SOGGA run on Ta3V2C5 (C2/m), (100) surface, 17.7 Å film finished: workfunction = 4.21 eV
r²SCAN run on Y2Rh2Au (P4/mbm), (100) facet, d_slab = 10.7 Å finished: workfunction = 3.16 eV
HSE06 run on Ag8Cu (P-1), (100) surface, 9.4 Å film finished: workfunction = 4.04 eV
PBEsol+D3(BJ) run on Bi (P63/mmc), (10-11) facet, d_slab = 7.7 Å finished: workfunction = 4.01 eV [experiment: Bi (R-3m): work function = 4.31 eV (298 K, photoelectric)]